Ba3WN4 in P-421c, spin-paired calculation | GGA-PBE | theoretical density 6.63 g/cm³ | energy of cohesion 5.19 eV atom⁻¹
BaS2O7 in P21/m | GGA-PBE | theoretical density 2.67 g/cm³ | ΔE vs. competing phases -8 meV/atom | energy of cohesion 4.78 eV atom⁻¹